- Ba2CrTiO6 (space group I4/mmm): r2SCAN+U Cr quadrupolar coupling constant CQ (absolute value) 24.1 MHz, maximum chromium nuclear quadrupole resonance (NQR) frequency 12.0 MHz, principal component of the electric field gradient at the titanium site -3.35 ×10²¹ V/m², EFG asymmetry parameter η at the Ti site 0.00, Ti quadrupolar coupling constant CQ (absolute value) 20.0 MHz, maximum titanium nuclear quadrupole resonance (NQR) frequency 4.28 MHz
- La2TiPt4Ge3 (space group P-4m2): DFT (r2SCAN) Ti quadrupolar coupling constant CQ (absolute value) 5.73 MHz, maximum titanium nuclear quadrupole resonance (NQR) frequency 1.23 MHz